TM predicts that ZnGeP2 [I-42d] (on the lattice of ZnGeAs2) has a calculated direct gap Eg,dir of 0.935 eV. In experiments on unstrained ZnGeP2 (chalcopyrite, I-42d), the smallest direct gap is 2.37 eV (298 K).